1. Ta2TiC3 (P-3m1), -3.6% uniaxial strain along [0001]: PBE strain averaged over the two transverse directions 0.900 %
2. NdPt5 (P6/mmm), -1% uniaxial strain along [0001]: PBE strain averaged over the two transverse directions 0.320 %
3. TiNbCo6 (P4/mmm), -2% [001] uniaxial strain: PBEsol strain averaged over the two transverse directions 0.721 %
4. CdZnO2 (R3m), +2% uniaxial strain along [0001]: PBE strain averaged over the two transverse directions -0.718 %
5. LiMnAs (P4/nmm), +1% uniaxial strain along [110]: PBEsol strain averaged over the two transverse directions -0.148 %
6. α-quartz SiO2, +3% [0001] uniaxial strain: PBE strain averaged over the two transverse directions -0.240 %
7. α-MnTe (P63/mmc), -0.5% uniaxial strain along [1-100]: PBE strain averaged over the two transverse directions 0.137 %
8. MgCd5Se3Te3 (P3m1), -1% [0001] uniaxial strain: PBEsol strain averaged over the two transverse directions 0.307 %
9. WVS2Se2 (P-6m2), +1% uniaxial strain along [1-100]: PBE+D3(BJ) strain averaged over the two transverse directions -0.190 %
10. In2Ga2P3As (R3m), +1.5% [0001] uniaxial strain: r2SCAN strain averaged over the two transverse directions -0.319 %
11. InGa2Al2N5 (R3m), -1.5% [1-100] uniaxial strain: PBEsol strain averaged over the two transverse directions 0.398 %
12. Sc3InN4 (R-3m), -4.5% uniaxial strain along [0001]: PBEsol strain averaged over the two transverse directions 1.014 %
13. Cd2SSe (P3m1), +2% uniaxial strain along [0001]: PBE strain averaged over the two transverse directions -0.593 %
14. VHfSSe3 (P3m1), -2% [11-20] uniaxial strain: PBE+D3(BJ) strain averaged over the two transverse directions 0.436 %
15. Ba2TiSnO6 (P4/mmm), +1% [001] uniaxial strain: PBE strain averaged over the two transverse directions -0.250 %
16. aktashite (Cu6Hg3As4S12), +1.5% [0001] uniaxial strain: PBEsol strain averaged over the two transverse directions -0.416 %
17. Ga5AlN6 (P31m), +1% [11-20] uniaxial strain: PBE strain averaged over the two transverse directions -0.229 %
18. Ti2Sn2S7Se (P3m1), -1.6% uniaxial strain along [1-100]: PBE+D3(BJ) strain averaged over the two transverse directions 0.363 %
19. tetragonal SrTiO3 (I4/mcm), -1.5% uniaxial strain along [001]: PBEsol strain averaged over the two transverse directions 0.433 %
20. hexagonal-diamond Ge (P63/mmc), +1% uniaxial strain along [11-20]: PBE strain averaged over the two transverse directions -0.175 %
21. wurtzite AlN (P63mc), +0.8% uniaxial strain along [11-20]: PBEsol strain averaged over the two transverse directions -0.208 %
22. tetragonal WSi2 (I4/mmm), +2% uniaxial strain along [001]: PBEsol strain averaged over the two transverse directions -0.345 %
23. TiSSe (P-3m1), -2% [1-100] uniaxial strain: PBE+D3(BJ) strain averaged over the two transverse directions 0.402 %
24. cinnabar HgTe, -2.25% [1-100] uniaxial strain: PBEsol strain averaged over the two transverse directions 0.736 %